Simulation summary

According to PBEsol, LiMgCuAl (1 1 0) in F-43m has a γ_surf of 1.08 J m-2.
According to r2SCAN, the (111) surface of In16SnSe7S16 in Cmm2 (remark: perhaps lowered by a distortion) has a γ_surf of 0.35 J m-2.
At the HSE06 level, YB3O6 in Ibam shows a calculated bandgap of 6.93 eV.
At the r2SCAN level, Ba2GaVN4 in Cmc21 shows a theoretical density of 5.61 g cm⁻³, a decomposition energy ΔEd (compound minus competing phases) of 48 meV/atom and a cohesive energy of the solid of 4.93 eV per atom.